Computed values

crystal & symmetry & theory & result \\
\hline
LaPtSi₂ (lanthanum platinum silicide) & Cmcm & r²SCAN & C44 73.0 GPa; C55 58.2 GPa; C66 72.8 GPa \\
FeGaO₆Sb & C2/c & r2SCAN+U & C11 329 GPa; C12 149 GPa; C13 126 GPa; C22 358 GPa; C23 126 GPa; C33 232 GPa \\
InSbTe₃ & Pnma & r2SCAN+rVV10 & C44 11.2 GPa; C55 4.5 GPa; C66 17.5 GPa \\
Pt-Ga compound Pt₃Ga & I4/mcm & r²SCAN & C11 335 GPa; C12 157 GPa; C13 202 GPa; C33 311 GPa; C44 79.0 GPa; C66 37.0 GPa \\
Ba-Zn-Ga compound BaZn₂Ga & Amm2 & r²SCAN & C11 87.9 GPa; C12 32.3 GPa; C13 23.6 GPa; C22 91.2 GPa; C23 21.7 GPa; C33 70.4 GPa \\
Sc-Pt-Zn compound Sc₆PtZn₅ & Cmmm & r²SCAN & C44 74.1 GPa; C55 74.1 GPa; C66 27.4 GPa \\
CuPt-ordered In2SbAs & R3m & r2SCAN+rVV10 & C11 88.8 GPa; C12 34.5 GPa; C13 30.1 GPa; C33 96.5 GPa; C44 21.5 GPa; C14 -8.0 GPa \\
potassium dithionate (K₂S₂O₆) & P321 & r²SCAN & C11 26.1 GPa; C12 10.5 GPa; C13 8.8 GPa; C33 28.0 GPa; C44 13.2 GPa; C14 0.6 GPa \\